Computed values

With ωB97X-D3(BJ), we obtain for gas-phase ligand exchange between ScCl₃ and GeH₄ to form ScHCl₂ and GeH₃Cl a Sc-H distance (new bond in the first product) of 1.79 Å, a Sc-H Mayer bond order (new bond in the first product) of 0.96, a Hirshfeld charge on the Sc in the first product of 0.71 e, a Ge-Cl distance (new bond in the second product) of 2.15 Å, a Ge-Cl Mayer bond order (new bond in the second product) of 1.01 and a Hirshfeld charge on the Ge in the second product of 0.33 e.
Calculations on the aqueous cleavage of the Si-C bond of SiF3-CH=CH2 (a cluster model of a low-k film, as made or after a plasma) by water (+3 explicit H2O, pure H2O, associative) with ωB97M-V/C-PCM//B3LYP-D4 (remark: this method missed its lab check; the change with temperature is unreliable) yield a log10 of the Eyring rate per bond in s⁻¹ (80 °C, in pure water) of -6.9 and a log10 of the Eyring rate per bond in s⁻¹ (160 °C, in pure water) of -4.8.
Calculations on an O atom (bonded to 1 In, 1 Ga and 2 Zn; 3.74 Å from the defect) at interstitial H (charge -1; as a hydroxyl; nearest metals Zn at 2.6 Å, Zn at 2.7 Å, Zn at 2.9 Å, Ga at 3.0 Å and In at 3.2 Å) in amorphous In-Ga-Zn-O (In:Ga:Zn = 1:3:6) with HSE06 on r2SCAN geometries (remark: such values missed their lab check; a learned potential made the glass; it may ionize in a larger cell; metals trap two of the electrons, and in HSE06 such forms are almost never as stable as charge +1) yield a quadrupole coupling C_Q of ¹⁷O of 2.55 MHz.
Calculations on α-Ga₂O₃ (R-3c) with a 3.12% Ti fraction on the Ga sublattice (1.3×10²¹ cm⁻³) (neutral dopants repeated periodically, r2SCAN lattice constants of the undoped host, site symmetry 1, SOC neglected) with LAK on r2SCAN geometries (remark: not checked against measurements; another form is close in energy, and other methods may prefer it) yield a mean energy of the lowest minority-spin Ti d level in the conduction band (above the valence band edge) of 5.55 eV, a bottom of the lowest minority-spin Ti d level in the conduction band (above the valence band edge) of 5.43 eV, a top of the lowest minority-spin Ti d level in the conduction band (above the valence band edge) of 5.65 eV, a filling of the lowest minority-spin Ti d level in the conduction band of 0.0 % and a share on Ti of the lowest minority-spin Ti d level in the conduction band of 79 %.
With DFT (r2SCAN), we obtain for a Zn atom (with a share of the trapped electrons; neighbours O at 1.96, 2.04 and 2.17 Å; nearest metal Zn at 2.48 Å; 4.04 Å from the defect) at interstitial H (charge -1; as a hydroxyl; nearest metals Zn at 2.5 Å, Zn at 2.6 Å, Zn at 2.6 Å, In at 2.7 Å and In at 2.7 Å) in amorphous In-Zn-O with In:Zn = 1:2 (remark: not checked against measurements; a learned potential made the glass; it may ionize in a larger cell; metals trap two of the electrons, and in HSE06 such forms are almost never as stable as charge +1; includes a lasting rearrangement of the glass; without the cell's charged background, about 0.2 eV higher per unit of positive charge; with the core hole its sign may differ) an initial-state Zn 1s binding-energy shift (relative to its element's mean in the defect-free film) of 1.03 eV and an initial-state Zn 1s binding-energy shift (relative to the same atom without the defect) of 0.80 eV.
With HSE06 on r2SCAN geometries, we obtain for an O atom (neighbours Ga at 1.81 Å (which has 4 O), Zn at 1.93 Å (4 O), Ga at 1.93 Å (5 O); 3.43 Å from the defect) at an O vacancy (charge +2; the missing O was bonded to 2 Ga and 1 Zn; nearest metals Ga at 1.9 Å, Ga at 2.0 Å, Zn at 2.0 Å, Zn at 3.2 Å and Ga at 3.3 Å) in amorphous Ga-Zn-O with Ga:Zn = 2:1 (remark: such values missed their lab check; a learned potential made the glass; includes a lasting rearrangement of the glass) a quadrupole coupling C_Q of ¹⁷O of 5.60 MHz and a field-gradient asymmetry η of 0.30.
With harmonic transition-state theory on rev-vdW-DF2, we obtain for COH* → CO* + H* on Al/Cu-terminated θ-CuAl₂(101) (remark: this method missed its lab check on barriers) a log10 of the forward rate constant in s⁻¹ (200 °C) of 9.4, a log10 of the forward rate constant in s⁻¹ (300 °C) of 10.0, a log10 of the forward rate constant in s⁻¹ (400 °C) of 10.5 and a log10 of the backward rate constant in s⁻¹ (300 °C, per site at unit coverages) of 2.4.
With DFT (PBEsol), we obtain for CdTe (space group F-43m) (in shear on (001) along [110], other stresses relaxed) (remark: the same calculation in r2SCAN missed its lab check) an ideal shear strength (first peak of the true stress) of 4.67 GPa.
With DFT (r2SCAN), we obtain for Y in the symmetric tilt Σ3(111)/[1-10] GB of fcc Cu (replacing Cu at the grain-boundary plane, solute density 1/0.66 nm⁻²) (remark: this method missed its lab check) a segregation energy from a substitutional site in bulk Cu (negative if bound) of 0.09 eV.
Calculations on the band of the Si-O stretch of OH bonded to Si (mixed with the motion of the slab's own bonds; the higher in wavenumber of 2 such; 2 modes per cell) at the reacting site after the step O-SiMe3* + SiCl4 → O-SiCl3* + SiMe3Cl (earlier: SiMe3(NMe2) binds at O-H and loses NMe2 as HNMe2) on hydroxylated α-cristobalite SiO₂(101) (single silanols, 4.9 OH/nm²) (computational cell 1.6 nm² in area) with HSE06-D3(BJ) (remark: not checked against measurements; the product may have lower forms) yield an infrared intensity (per cell, field normal to the surface) of 39 km/mol.
With r2SCAN+rVV10, we obtain for Au_4 supported on the 0.5 ML (2×1) phase of O chemisorbed in the threefold hollows of W(110) (most stable 3D or vertical isomer) a shortest Au-Au distance within the cluster of 2.63 Å, a shortest distance to a surface W atom of 2.70 Å, a net Bader charge on the cluster of -1.05 e, a net Hirshfeld spin moment on the cluster of 0.0 μB and an adhesion energy against the free cluster frozen in this shape (positive if bound) of 7.68 eV.
Calculations on vacancy-mediated zinc diffusion in ruthenium monosilicide (RuSi) (space group Pm-3m) (occupying the Ru lattice site, associated with a missing Ru atom) with RPBE on r2SCAN geometries (remark: the same calculation in r2SCAN missed its lab check; an upper bound) yield an activation energy of diffusion at a fixed vacancy concentration of 3.17 eV.